| formula | system | functional | remark | result |
|---|---|---|---|---|
| wurtzite zinc telluride | Ga substituting for Zn, biaxial ε_∥ = +1% on (0001), 5.56% Ga | PBEsol+D3(BJ) | doubtful | net magnetic moment of the simulation cell (spin only) 0.242 μB; largest local magnetic moment (spin contribution) 0.052 μB |
| magnesium monoxide | (001) thin film, about 8 Å thick, with zinc in place of the outermost magnesium | r2SCAN+rVV10 | - | EA 3.13 eV |